[DFT-HSE06] WO3 [P21/c], substitutional Zr impurity at the W site (Zr_W) (remark: this charge state isn't settled): distance from the Zr atom to its nearest neighbour, O (charge +2) = 1.93 Å, displacement of the Zr atom from the lattice site (charge +2) = 0.62 Å, distance from the Zr atom to its nearest neighbour, O (charge +1) = 1.94 Å, displacement of the Zr atom from the lattice site (charge +1) = 0.48 Å, distance from the Zr atom to its nearest neighbour, O (charge -2) = 1.93 Å, displacement of the Zr atom from the lattice site (charge -2) = 0.07 Å
[DFT-HSE06] tetragonal PbTiO3, substitutional Zr impurity at the Pb site (Zr_Pb): distance from the Zr atom to its nearest neighbour, O (charge +2) = 2.14 Å, displacement of the Zr atom from the lattice site (charge +2) = 0.28 Å, distance from the Zr atom to its nearest neighbour, O (charge +1) = 2.16 Å, displacement of the Zr atom from the lattice site (charge +1) = 0.28 Å
[DD-RSH-CAM] α-quartz GeO2 [P3121], substitutional Zr impurity at the Ge site (Zr_Ge): distance from the Zr atom to its nearest neighbour, O (charge +2) = 1.85 Å, displacement of the Zr atom from the lattice site (charge +2) = 1.45 Å, distance from the Zr atom to its nearest neighbour, O (charge +1) = 1.89 Å, displacement of the Zr atom from the lattice site (charge +1) = 0.85 Å, distance from the Zr atom to its nearest neighbour, O (charge 0) = 1.92 Å, displacement of the Zr atom from the lattice site (charge 0) = 0.12 Å
[DD-RSH-CAM] α-Al2O3, substitutional Zr impurity at the Al site (Zr_Al): distance from the Zr atom to its nearest neighbour, O (charge -2) = 2.10 Å, displacement of the Zr atom from the lattice site (charge -2) = 0.19 Å, distance from the Zr atom to its nearest neighbour, O (charge -3) = 2.11 Å, displacement of the Zr atom from the lattice site (charge -3) = 0.27 Å
[DFT-HSE06] ferroelectric LiNbO3 [R3c], substitutional Zr impurity at the Nb site (Zr_Nb): distance from the Zr atom to its nearest neighbour, O (charge +3) = 1.93 Å, displacement of the Zr atom from the lattice site (charge +3) = 0.35 Å, distance from the Zr atom to its nearest neighbour, O (charge -1) = 2.00 Å, displacement of the Zr atom from the lattice site (charge -1) = 0.03 Å